We ran HSE06 on Ba7Bi4O (C2/m) and found that its calculated VBM–CBM gap is 1.3 eV.
We ran r2SCAN on the Zr-Ti-Co compound ZrTi$_{2}$Co$_{3}$ (P4/mmm) and found that its density is 7.02 g/cm³, its energy relative to competing phases is 24 meV/atom, its E$_{coh}$ is 5.23 eV/atom and its DOS at E$_{F}$ is 0.54 per eV per atom.
We ran r2SCAN on the erbium titanium antimonide ErTiSb (I4/mmm) and found that its bulk modulus B$_{0}$ is 82 GPa.
We ran r2SCAN on the Nb-Rh compound NbRh (P2/m) and found that its G is 49 GPa and its modulus of elasticity is 138 GPa.
When hexagonal TiB$_{2}$ (0001) (slab: large) is calculated with the study of adsorption in BEEF-vdW (on RPBE's structures), the σ(E$_{ads}$) of CO from the BEEF-vdW ensemble is 0.26 eV.
When LaPdBi2 (P4/nmm) is calculated with r2SCAN+rVV10, the mean atomic volume is 27 Å^3/atom.
We ran r2SCAN on the (11$\bar{2}$0) facet of grattarolaite (Fe$_{3}$O$_{3}$(PO$_{4}$)) (R3m) and found that its surface energy σ is 1.0 J m⁻².
When the (010) surface of β-GaO(OH) (Pmn21) is calculated with r2SCAN+rVV10, the electron affinity χ from a semilocal functional is 1.35 eV and the semilocal IP is 5.62 eV.
When a neutral Cu vacancy in Cu2CdGeSe3S (Cm) (Cu-rich) is calculated with r2SCAN, the E$_{form}$ is 0.3 eV.
We ran r2SCAN on the (201) surface of HoAg16In15Se16S16 (C2) and found that its surface energy σ is 0.4 J m⁻².
When the Mn-Al compound Mn$_{3}$Al$_{4}$ (Immm) is calculated with r2SCAN, the root mean square Fermi velocity is 3.20 10⁵ m/s, the plasma frequency ω$_{p}$ along a is 2.39 eV, the b-axis plasma energy ħω_p is 3.89 eV and the intraband plasma frequency for c-axis polarisation is 3.00 eV.
When perovskite DyCoO$_{3}$ is calculated with HSE06 (remark: 4f levels left out), the calculated min. direct gap is 3.18 eV.